Calculated properties

compound	space group	theory	AFQMC cohesive energy density [eV/Å³]
CuAl2PN4	I-42m, #121	derived from r2SCAN and from AFQMC on cohesion (with the RPA's size correction)	0.525
lithium calcium germanate	I-42m, #121	derived from r2SCAN and from AFQMC on cohesion (with the RPA's size correction)	0.464
Li2MgSiO4	I-4	derived from r2SCAN and from AFQMC on cohesion (with the RPA's size correction)	0.530
calcium beryllium nitride CaBe2N2	I4/mcm, #140	derived from r2SCAN and from AFQMC on cohesion (with the RPA's size correction)	0.474
lithium metaborate	I-42d, #122	derived from r2SCAN and from AFQMC on cohesion (with the RPA's size correction)	0.831
aluminium antimonate	I41md, #109	derived from r2SCAN and from AFQMC on cohesion (with the RPA's size correction)	0.512
MgB2C2	Pnnm, #58	derived from r2SCAN and from AFQMC on cohesion (with the RPA's size correction)	0.644
delafossite CuAlO2	R-3m	derived from r2SCAN and from AFQMC on cohesion (with the RPA's size correction)	0.558